First-principles data

InGaZnO4 quenched into the amorphous state at 270 K ps⁻¹, In atom (with a share of the trapped electrons; neighbours O at 2.16, 2.22, 2.23 and 2.34 Å; nearest metal Zn at 2.61 Å; 1.88 Å from the defect) at an O vacancy holding one H (charge -1; as H on metal; the missing O was bonded to 2 In and 1 Ga; nearest metals Zn at 1.5 Å, In at 1.9 Å, Zn at 2.1 Å, Zn at 2.6 Å and Ga at 3.0 Å) / HSE06 ΔSCF on r²SCAN geometries (remark: not checked against measurements; a learned potential made the glass; metals trap two of the electrons, and in HSE06 such forms are almost never as stable as charge +1; includes a lasting rearrangement of the glass; without the cell's charged background, about 0.2 eV higher per unit of positive charge) / core-level In 3d binding-energy shift (relative to its element's mean in the defect-free film) -0.13 eV
aqueous cleavage of the Si-N bond of Si(OH)2-NH in the ring Si(OH)2NH(SiH2NH) (a cluster model of silicon nitride) by water, 3 further explicit waters, in pure water, associative path / LC-ωPBE-D3(BJ)/SMD//B3LYP-D4 (remark: this method missed its lab check) / Gibbs energy of the reactant complex relative to the separated reactants (25 °C) 14.4 kJ/mol / Gibbs energy of the first transition state relative to the separated reactants (Si-O forms, 25 °C) 46.4 kJ/mol / Gibbs energy of the intermediate relative to the separated reactants (adduct, 25 °C) 32.6 kJ/mol / Gibbs energy of the product complex relative to the separated reactants (25 °C) -92.2 kJ/mol
bare Au(111), reaction SiMe3(NMe2) → SiMe3* + NMe2* (dissociative adsorption), 1.16 nm² cell / rev-vdW-DF2//r²SCAN+rVV10 (remark: not checked against measurements) / adsorption energy before reaction (negative if bound) -0.76 eV / reaction energy (from the separated reactants to the product, at the best site found) 0.38 eV
clean (100) surface of tungsten, one impact of a neutral 15 eV He atom, incident along the normal, on a line that passes 1.16 Å from W at the top and 1.63 Å from W at the top, slab at 0 K, depths below the host's highest atom, negative above it / r²SCAN molecular dynamics (remark: one trajectory, not a mean) / depth of the projectile (at 18.7 fs) 0.37 Å / depth of the projectile (at 23.7 fs) 0.65 Å / depth of the projectile (at 26.7 fs) 0.57 Å / depth of the projectile (at 30.2 fs) 0.64 Å / depth of the projectile (at 43 fs) -0.49 Å / depth of the projectile (at 52.6 fs) -2.23 Å
hexagonal Ga1 N1 in P63mc, No. 186, wurtzite structure, in uniaxial strain normal to (11-20), lateral lattice held / DFT-PBEsol (remark: not checked against measurements) / ideal strength in uniaxial strain (first peak of the true stress) 39.2 GPa / engineering tensile strain at the peak stress 24 %
α-cristobalite SiO2(101) with 4.9 single silanols per nm², etch step (*O)3SiF + CH3F(g) → (*O)2SiF2 + *OCH3 (CH3F breaking the Si-O back bond), 1.63 nm² cell / HSE06-D3(BJ)//r²SCAN+rVV10 / calculated gap of the thin slab with its surface states (before the step) 7.75 eV / highest occupied level of the slab (before the step, relative to vacuum) -9.15 eV / lowest unoccupied level of the slab (before the step, relative to vacuum) -1.40 eV / calculated gap of the thin slab with its surface states (at the transition state) 4.31 eV / calculated gap of the thin slab with its surface states (with the products adsorbed) 7.11 eV
hexagonal C1 Si1 in P63mc, No. 186, He occupying an interstitial site at a (4,1) stacking fault lying in the (0001) plane, 4H polytype, Zhdanov numbers counted towards the Si face, charge 0 / HSE06 on r²SCAN geometries (VASP) (remark: not checked against measurements) / segregation energy (on the lowest site in or beside the fault, negative if bound) -0.009 eV
an isolated pair of neutral Pd and Bi atoms, lowest electronic state found / scalar-relativistic r²SCAN / highest occupied orbital energy (0.4 Å apart) -3.18 eV / highest occupied orbital energy (0.45 Å apart) -5.06 eV / highest occupied orbital energy (0.5 Å apart) -5.64 eV / highest occupied orbital energy (0.6 Å apart) -2.56 eV / highest occupied orbital energy (0.7 Å apart) -3.10 eV / highest occupied orbital energy (0.8 Å apart) -4.19 eV
O_N at the 180° (10-10) domain wall in wurtzite AlN, the zigzag inversion boundary IDB*, at -2% biaxial strain across the polar axis, charge +1, one defect per 92 Å² of wall, wall moving held flat / LDA on r²SCAN+rVV10 geometries (remark: not checked against measurements; uncorrected for its images' field, which can attract the wall) / barrier for the wall to step through the defect (easier direction) 3.447 eV / barrier for the wall to step through the defect (harder direction) 3.689 eV / highest overall climb for the wall to pass the defect (easier direction) 3.854 eV / highest overall climb for the wall to pass the defect (harder direction) 3.890 eV
amorphous In-Ga-O with In:Ga = 1:1, Ga atom (bonded to 5 O; 3.29 Å from the defect) at interstitial H (charge +1; as a hydroxyl; nearest metals Ga at 2.4 Å, In at 2.6 Å, Ga at 2.9 Å, In at 3.0 Å and In at 3.2 Å) / DFT-r2SCAN (remark: not checked against measurements; a learned potential made the glass; without the cell's charged background, about 0.2 eV higher per unit of positive charge; with the core hole its sign may differ) / initial-state Ga 1s binding-energy shift (relative to its element's mean in the defect-free film) 0.23 eV / initial-state Ga 1s binding-energy shift (relative to the same atom without the defect) 0.13 eV
RuAl in Pm-3m, Fe on Ru's site at the top of the slip by [001] on (110) / DFT-r2SCAN (remark: this method probably overstates the magnetism) / Bader charge of Fe (on the site nearest the fault plane) -0.30 e / distance from Fe to its nearest atom (on the site nearest the fault plane) 2.447 Å / Bader charge of Fe (far from the fault) -0.13 e / distance from Fe to its nearest atom (far from the fault) 2.671 Å
gaseous Si(OH)(OEt)2, name: diethoxo(hydroxo)silicon / ωB97X-D3(BJ) / Hirshfeld charge on the Si atom 0.39 e / Hirshfeld charge on the hydroxo ligand -0.14 e / Hirshfeld charge on each ethoxo ligand -0.13 e / Hirshfeld spin population on the Si atom 0.70 / Hirshfeld spin population on the hydroxo ligand 0.10 / Hirshfeld spin population on each ethoxo ligand 0.09